DFT results

1. hexagonal LuCo₃B₂ (P6/mmm): r2SCAN energy width of the hyperbolic regime 0.00 eV, chroma 7, color coordinate L* 76, a* (+ red, − green) 4, CIE 1976 colour parameter b* 5, smallest principal plasma frequency ħω_p 2.66 eV
2. Ag44O15 (P2/m): r2SCAN energy width of the hyperbolic regime 0.00 eV, chroma 3, color coordinate L* 69, a* (+ red, − green) 1, CIE 1976 colour parameter b* -3, smallest principal plasma frequency ħω_p 0.84 eV
3. orthorhombic BaMg₄P (Cmcm): r2SCAN energy width of the hyperbolic regime 0.00 eV, chroma 3, color coordinate L* 84, a* (+ red, − green) 1, CIE 1976 colour parameter b* 3, smallest principal plasma frequency ħω_p 1.71 eV
4. cubic LiSn (Pm3̄m): r2SCAN+rVV10 energy width of the hyperbolic regime 0.00 eV, chroma 2, color coordinate L* 97, a* (+ red, − green) 0.00, CIE 1976 colour parameter b* 2, smallest principal plasma frequency ħω_p 9.25 eV
5. orthorhombic SrZnSb₂ (Pnma): r2SCAN+rVV10 energy width of the hyperbolic regime 0.00 eV, chroma 14, color coordinate L* 67, a* (+ red, − green) 8, CIE 1976 colour parameter b* -12, solar-weighted absorptance of a planar surface 54 %
6. hexagonal Li₂Sb (P6̄2c): r2SCAN energy width of the hyperbolic regime 0.30 eV, chroma 1, color coordinate L* 70, a* (+ red, − green) 0.00, CIE 1976 colour parameter b* 1, smallest principal plasma frequency ħω_p 0.55 eV
7. PdPtGa (Pnma): r2SCAN energy width of the hyperbolic regime 0.00 eV, chroma 8, color coordinate L* 82, a* (+ red, − green) 0.00, CIE 1976 colour parameter b* 8, smallest principal plasma frequency ħω_p 3.82 eV
8. tetragonal Ca₂MgIn₃ (P4/mmm): r2SCAN energy width of the hyperbolic regime 0.00 eV, chroma 12, color coordinate L* 83, a* (+ red, − green) 9, CIE 1976 colour parameter b* 8, smallest principal plasma frequency ħω_p 4.89 eV
9. tetragonal Mg₃Sn (I4/mmm): r2SCAN energy width of the hyperbolic regime 0.00 eV, chroma 3, color coordinate L* 89, a* (+ red, − green) -1, CIE 1976 colour parameter b* -3, smallest principal plasma frequency ħω_p 6.82 eV
10. α-Ta5Si3 (I4/mcm): r2SCAN+rVV10 energy width of the hyperbolic regime 0.00 eV, chroma 5, color coordinate L* 77, a* (+ red, − green) 0.00, CIE 1976 colour parameter b* 5, smallest principal plasma frequency ħω_p 3.97 eV
11. tetragonal Au₂Zn₂Sn (I4/mmm): r2SCAN energy width of the hyperbolic regime 0.00 eV, chroma 0.00, color coordinate L* 88, a* (+ red, − green) 0.00, CIE 1976 colour parameter b* 0.00, smallest principal plasma frequency ħω_p 5.12 eV
12. cubic BaTl₆Bi (Fm3̄m): r2SCAN+rVV10 energy width of the hyperbolic regime 0.00 eV, chroma 3, color coordinate L* 88, a* (+ red, − green) 2, CIE 1976 colour parameter b* -2, smallest principal plasma frequency ħω_p 4.63 eV
13. cubic BaB₆ (barium boride) (Pm3̄m): r2SCAN energy width of the hyperbolic regime 0.00 eV, chroma 1, color coordinate L* 63, a* (+ red, − green) 0.00, CIE 1976 colour parameter b* 1, solar-weighted absorptance of a planar surface 71 %
14. orthorhombic YNiIn₂ (Cmcm): r2SCAN energy width of the hyperbolic regime 0.00 eV, chroma 6, color coordinate L* 77, a* (+ red, − green) 0.00, CIE 1976 colour parameter b* 6, smallest principal plasma frequency ħω_p 3.20 eV
15. cubic Th₃TlC (Pm3̄m): r2SCAN energy width of the hyperbolic regime 0.00 eV, chroma 4, color coordinate L* 80, a* (+ red, − green) 4, CIE 1976 colour parameter b* 2, smallest principal plasma frequency ħω_p 4.23 eV
16. rhombohedral NaCu₄Sb₂ (R3̄m): r2SCAN energy width of the hyperbolic regime 0.96 eV, chroma 1, color coordinate L* 72, a* (+ red, − green) 0.00, CIE 1976 colour parameter b* 0.00, smallest principal plasma frequency ħω_p 0.57 eV
17. hexagonal Pd₂BiSb (P6̄m2): r2SCAN energy width of the hyperbolic regime 0.00 eV, chroma 8, color coordinate L* 86, a* (+ red, − green) 0.00, CIE 1976 colour parameter b* 8, smallest principal plasma frequency ħω_p 6.61 eV
18. tetragonal CaPd₂P₂ (I4/mmm): r2SCAN energy width of the hyperbolic regime 0.09 eV, chroma 4, color coordinate L* 71, a* (+ red, − green) 0.00, CIE 1976 colour parameter b* 4, smallest principal plasma frequency ħω_p 4.46 eV
19. Lu2Te (R-3m): r2SCAN+rVV10 energy width of the hyperbolic regime 0.00 eV, chroma 9, color coordinate L* 69, a* (+ red, − green) 5, CIE 1976 colour parameter b* 8, smallest principal plasma frequency ħω_p 3.08 eV
20. cubic CsRaSn₄ (F4̄3m): r2SCAN energy width of the hyperbolic regime 0.00 eV, chroma 15, color coordinate L* 84, a* (+ red, − green) 2, CIE 1976 colour parameter b* 15, smallest principal plasma frequency ħω_p 5.55 eV
21. Na3BaHg2 (P6/mmm): r2SCAN energy width of the hyperbolic regime 0.00 eV, chroma 3, color coordinate L* 86, a* (+ red, − green) 0.00, CIE 1976 colour parameter b* -3, smallest principal plasma frequency ħω_p 3.81 eV
22. monoclinic Pd₄InPbBi₂ (Cm): r2SCAN energy width of the hyperbolic regime 0.00 eV, chroma 3, color coordinate L* 84, a* (+ red, − green) 0.00, CIE 1976 colour parameter b* 3, smallest principal plasma frequency ħω_p 3.47 eV
23. tetragonal Nb₃Pd₈In₇ (P4/mmm): r2SCAN energy width of the hyperbolic regime 0.00 eV, chroma 4, color coordinate L* 76, a* (+ red, − green) 3, CIE 1976 colour parameter b* 2, smallest principal plasma frequency ħω_p 3.24 eV
24. hexagonal Y₂Os₃Be (P6₃/mmc): r2SCAN energy width of the hyperbolic regime 0.00 eV, chroma 5, color coordinate L* 79, a* (+ red, − green) 5, CIE 1976 colour parameter b* 0.00, smallest principal plasma frequency ħω_p 2.80 eV
25. monoclinic CuIr₂Te₄ (P2/m): r2SCAN energy width of the hyperbolic regime 0.00 eV, chroma 6, color coordinate L* 78, a* (+ red, − green) -3, CIE 1976 colour parameter b* 5, smallest principal plasma frequency ħω_p 2.69 eV
26. orthorhombic YNbP (Pnma): r2SCAN energy width of the hyperbolic regime 0.00 eV, chroma 4, color coordinate L* 75, a* (+ red, − green) 1, CIE 1976 colour parameter b* 4, smallest principal plasma frequency ħω_p 2.07 eV
27. hexagonal HgIn₂TaSe₂ (P6̄m2): r2SCAN+rVV10 energy width of the hyperbolic regime 0.27 eV, chroma 6, color coordinate L* 81, a* (+ red, − green) 0.00, CIE 1976 colour parameter b* 6, smallest principal plasma frequency ħω_p 2.11 eV
28. tetragonal Cs₂Cl₃ (P4₂/mnm): r2SCAN+rVV10 energy width of the hyperbolic regime 1.62 eV, smallest principal plasma frequency ħω_p 0.01 eV, plasmonic figure of merit −ε′/ε″ at 633 nm 0.00
29. Mg2Au2Sn (P-3m1): r2SCAN energy width of the hyperbolic regime 0.00 eV, chroma 4, color coordinate L* 85, a* (+ red, − green) -4, CIE 1976 colour parameter b* -1, smallest principal plasma frequency ħω_p 4.13 eV
30. orthorhombic Mg₂Hg (Pnma): r2SCAN energy width of the hyperbolic regime 0.00 eV, chroma 2, color coordinate L* 91, a* (+ red, − green) 1, CIE 1976 colour parameter b* -2, smallest principal plasma frequency ħω_p 6.24 eV
31. tetragonal Na₂InPb (P4/mmm): r2SCAN+rVV10 energy width of the hyperbolic regime 0.45 eV, chroma 4, color coordinate L* 88, a* (+ red, − green) -2, CIE 1976 colour parameter b* -4, smallest principal plasma frequency ħω_p 5.24 eV
32. orthorhombic BaRhSi (Pnma): r2SCAN energy width of the hyperbolic regime 0.00 eV, chroma 7, color coordinate L* 70, a* (+ red, − green) -1, CIE 1976 colour parameter b* 7, solar-weighted absorptance of a planar surface 56 %